Calculated properties

Formula; Case; Theory; Remark; Result
In-Ga-Zn oxide (amorphous, 1:1:2 metal atomic ratio); "Zn atom (neighbours O at 1.88, 1.88, 2.00 and 2.30 Å; H at 1.72 Å; nearest metal In at 3.16 Å; 1.72 Å from the defect) at interstitial H (charge 0; as H on metal; nearest metals Zn at 1.7 Å, In at 1.8 Å, Zn at 2.7 Å, Ga at 3.3 Å and In at 3.4 Å)"; HSE06 on r²SCAN geometries; "a learned potential made the glass; the structure isn't a minimum in HSE06; this form is never the stable one in HSE06"; "net s spin on the atom (in its PAW sphere) -0.014 electrons; net p spin on the atom (in its PAW sphere) -0.007 electrons; net d spin on the atom (in its PAW sphere) 0.091 electrons"
In-Ga-Zn oxide (amorphous, 2:1:2 metal atomic ratio); "In atom (neighbours O at 2.05, 2.07, 2.11 and 2.12 Å; nearest metal Zn at 2.95 Å; 2.16 Å from the defect) at an O vacancy (charge +1; the missing O was bonded to 3 In; nearest metals In at 2.1 Å, In at 2.2 Å, In at 2.6 Å, In at 3.3 Å and Zn at 3.5 Å)"; DFT (r2SCAN); "a learned potential made the glass; this form is never the stable one in HSE06"; "net s spin on the atom (in its PAW sphere) 0.014 electrons; net p spin on the atom (in its PAW sphere) 0.009 electrons; net d spin on the atom (in its PAW sphere) 0.005 electrons"
amorphous InGaZnO4 of low density (5.53 g/cm³); "Zn atom (neighbours O at 2.01, 2.06, 2.11, 2.16 and 2.28 Å; nearest metal Zn at 2.91 Å; 5.28 Å from the defect) at an O vacancy holding one H (charge 0; as H on metal; the missing O was bonded to 1 In, 1 Ga and 2 Zn; nearest metals Ga at 1.9 Å, Zn at 2.0 Å, In at 2.2 Å, Zn at 2.7 Å and Ga at 3.5 Å)"; LAK on r²SCAN geometries; "a learned potential made the glass; it may ionize in a larger cell; this form is never the stable one in HSE06"; "net s spin on the atom (in its PAW sphere) 0.006 electrons; net p spin on the atom (in its PAW sphere) 0.004 electrons; net d spin on the atom (in its PAW sphere) 0.001 electrons"
In-Ga-Zn oxide (amorphous, 3:1:2 metal atomic ratio); "Zn atom (neighbours O at 1.87, 1.93 and 2.01 Å; nearest metal Zn at 3.00 Å; 2.25 Å from the defect) at an O vacancy (charge +1; the missing O was bonded to 1 In, 1 Ga and 2 Zn; nearest metals Ga at 2.0 Å, Zn at 2.1 Å, Zn at 2.3 Å, In at 2.6 Å and Ga at 3.3 Å)"; LAK on r²SCAN geometries; "a learned potential made the glass; this form is never the stable one in HSE06"; "net s spin on the atom (in its PAW sphere) 0.004 electrons; net p spin on the atom (in its PAW sphere) 0.016 electrons; net d spin on the atom (in its PAW sphere) 0.013 electrons"
amorphous In-Ga mixed oxide with a molar In-to-Ga ratio of 1:1; "In atom (neighbours O at 2.05, 2.05, 2.10, 2.19 and 2.58 Å; nearest metal Ga at 3.18 Å; 4.23 Å from the defect) at an O vacancy (charge +1; the missing O was bonded to 3 In and 1 Ga; nearest metals In at 1.9 Å, In at 2.1 Å, Ga at 2.4 Å, In at 2.6 Å and In at 3.8 Å)"; DFT (r2SCAN); "a learned potential made the glass; this form is never the stable one in HSE06"; "net s spin on the atom (in its PAW sphere) 0.003 electrons; net p spin on the atom (in its PAW sphere) 0.004 electrons; net d spin on the atom (in its PAW sphere) 0.001 electrons"
amorphous Ga-Zn mixed oxide with a molar Ga-to-Zn ratio of 2:1; "O atom (neighbours Ga at 1.85 Å (which has 4 O), Ga at 1.89 Å (4 O), Ga at 1.89 Å (3 O); 3.06 Å from the defect) at an O vacancy holding one H (charge 0; as H on metal; the missing O was bonded to 3 Ga; nearest metals Ga at 1.6 Å, Ga at 2.1 Å, Ga at 2.1 Å, Zn at 3.4 Å and Ga at 3.5 Å)"; DFT (r2SCAN); "a learned potential made the glass; this form is never the stable one in HSE06"; "net s spin on the atom (in its PAW sphere) 0.008 electrons; net p spin on the atom (in its PAW sphere) 0.042 electrons"
amorphous Ga-Zn mixed oxide with a molar Ga-to-Zn ratio of 5:1; "Ga atom (neighbours O at 1.86, 1.91 and 1.91 Å; H at 1.95 Å; nearest metal Ga at 2.96 Å; 1.69 Å from the defect) with the most spin in its sphere at an O vacancy holding one H (charge 0; as H on metal; the missing O was bonded to 3 Ga; nearest metals Ga at 1.7 Å, Ga at 2.2 Å, Ga at 2.3 Å, Zn at 3.2 Å and Ga at 3.5 Å)"; HSE06 on r²SCAN geometries; "a learned potential made the glass; this form is never the stable one in HSE06"; "net s spin on the atom (in its PAW sphere) 0.144 electrons; net p spin on the atom (in its PAW sphere) 0.097 electrons; net d spin on the atom (in its PAW sphere) 0.006 electrons"
In-Ga-Zn oxide (amorphous, 2:3:1 metal atomic ratio); "Ga atom (neighbours O at 1.81, 1.86, 1.86 and 1.88 Å; nearest metal In at 3.02 Å; 4.84 Å from the defect) at an O vacancy holding two H (charge +1; as H2; the missing O was bonded to 1 In, 2 Ga and 1 Zn; nearest metals Ga at 2.1 Å, Ga at 2.3 Å, In at 2.4 Å, Zn at 2.8 Å and Ga at 3.4 Å)"; LAK on r²SCAN geometries; "a learned potential made the glass; this form is never the stable one in HSE06"; "net s spin on the atom (in its PAW sphere) 0.005 electrons; net p spin on the atom (in its PAW sphere) 0.005 electrons; net d spin on the atom (in its PAW sphere) 0.001 electrons"
In-Ga-Zn oxide (amorphous, 3:1:1 metal atomic ratio); "In atom (neighbours O at 2.08, 2.13, 2.19, 2.22, 2.27 and 2.40 Å; nearest metal Ga at 3.08 Å; 4.6 Å from the defect) at an O vacancy holding two H (charge +1; as two H on metals; the missing O was bonded to 1 In and 3 Zn; nearest metals Zn at 2.0 Å, Zn at 2.1 Å, In at 2.2 Å, Zn at 2.8 Å and Zn at 3.3 Å)"; DFT (r2SCAN); "a learned potential made the glass; the structure isn't a minimum in HSE06; this form is never the stable one in HSE06"; "net s spin on the atom (in its PAW sphere) -0.001 electrons; net p spin on the atom (in its PAW sphere) -0.001 electrons; net d spin on the atom (in its PAW sphere) 0.002 electrons"
amorphous Ga-Zn mixed oxide with a molar Ga-to-Zn ratio of 1:5; "Zn atom (neighbours O at 1.94, 2.02 and 2.02 Å; nearest metal Zn at 2.73 Å; 1.82 Å from the defect) at an O vacancy (charge +1; the missing O was bonded to 1 Ga and 2 Zn; nearest metals Zn at 1.7 Å, Zn at 1.8 Å, Ga at 2.5 Å, Zn at 2.7 Å and Zn at 2.8 Å)"; LAK on r²SCAN geometries; "a learned potential made the glass; this form is never the stable one in HSE06"; "net s spin on the atom (in its PAW sphere) 0.045 electrons; net p spin on the atom (in its PAW sphere) 0.052 electrons; net d spin on the atom (in its PAW sphere) 0.013 electrons"
amorphous In-Ga oxide (In:Ga = 2:1); "In atom (neighbours O at 2.07, 2.11, 2.23, 2.26 and 2.30 Å; nearest metal Ga at 3.14 Å; 4.44 Å from the defect) at an O vacancy (charge +1; the missing O was bonded to 1 In and 2 Ga; nearest metals Ga at 2.0 Å, In at 2.1 Å, Ga at 2.6 Å, Ga at 2.9 Å and In at 3.6 Å)"; LAK on r²SCAN geometries; "a learned potential made the glass; the structure isn't a minimum in HSE06; it may ionize in a larger cell; this form is never the stable one in HSE06"; "net s spin on the atom (in its PAW sphere) 0.015 electrons; net p spin on the atom (in its PAW sphere) 0.005 electrons; net d spin on the atom (in its PAW sphere) 0.000 electrons"
amorphous Ga-Zn oxide (Ga:Zn = 1:1); "Ga atom (neighbours O at 1.87, 1.88, 1.98 and 2.04 Å; nearest metal Ga at 2.80 Å; 1.64 Å from the defect) at an O vacancy (charge +1; the missing O was bonded to 1 Ga and 2 Zn; nearest metals Ga at 1.6 Å, Zn at 1.9 Å, Zn at 1.9 Å, Zn at 3.4 Å and Zn at 3.5 Å)"; HSE06 on r²SCAN geometries; "a learned potential made the glass; this form is never the stable one in HSE06"; "net s spin on the atom (in its PAW sphere) 0.036 electrons; net p spin on the atom (in its PAW sphere) 0.035 electrons; net d spin on the atom (in its PAW sphere) 0.011 electrons"